| crystal | symmetry | functional | calculated band gap [eV] |
|---|---|---|---|
| ReNbTa2 | Fm-3m, #225 | DFT-LDA | 0.0 |